First-principles data

compound, system, method, remark, molecular ΔE_ads (negative for binding) [eV]
amorphous SiO2 with 4.1 OH per nm², "tetrakis(dimethylamido)hafnium adsorbed on a full inhibitor layer of benzotriazole (bound by benzotriazole + OH* → C6H4N3* + H2O; 2.1 per nm²), less one molecule per cell,, 1.45 nm² cell", r2SCAN+rVV10, not checked against measurements; one patch of a glass that a learned potential made; the reference layer relaxed to a lower form; the slab has a lower form, -0.96
amorphous Si3N4 with 4.3 NH2 and 4.3 NH per nm², "trichloro(cyclopentadienyl)hafnium adsorbed on a full inhibitor layer of acetylacetone (enol) (bound by Hacac + NH2* → C5H7O2* + NH3; 3.4 per nm²), less one molecule per cell,, 1.16 nm² cell", r2SCAN+rVV10, not checked against measurements; one patch of a glass that a learned potential made; the slab has a lower form, -1.04
W(110) + (2×1)-O(3-fold hollow) at θ = 1/2, "MoF6 adsorbed, supercell area of 1.13 nm²", RPBE//r2SCAN+rVV10, not checked against measurements; includes a rearrangement of the surface, 0.17
"Ru (0001), bare", "RuO4 adsorbed on a full inhibitor layer of 2,2,6,6-tetramethyl-3,5-heptanedione (enol) (bound by Hthd → C11H19O2* + ½ H2; 1.9 per nm²), less one molecule per cell,, supercell area of 1.57 nm²", r2SCAN+rVV10, "not checked against measurements; the adsorbed precursor has a lower state, perhaps behind a barrier", -4.92